With r2SCAN, we obtain for RhPdGe2 (space group Pmn21) a real permittivity ε′ at 633 nm of 11 and an imaginary part of the dielectric function at 633 nm of 21. Calculations on orthorhombic BaRh$_3$Ge$_2$ (space group Imma, #74) with r2SCAN yield a real permittivity ε′ at 633 nm of 1.9 and an imaginary part of the dielectric function at 633 nm of 19. Calculations on tetragonal MgPd$_2$Te (space group P4/mmm, #123) with r2SCAN yield a real permittivity ε′ at 633 nm of -1.4 and an imaginary part of the dielectric function at 633 nm of 11. Calculations on SrAu9Sn2 (space group R-3m) with r2SCAN yield a real permittivity ε′ at 633 nm of -8.8 and an imaginary part of the dielectric function at 633 nm of 15.